First-principles data

Pr₂O₂S(0001) on PbBr₂(100), coincidence cell 3
functional: r²SCAN+rVV10 with HSE06 band edges
remark: 4f levels left out
Ev(film) - Ev(substrate): 1.53 eV
Ec(film) - Ec(substrate): 1.89 eV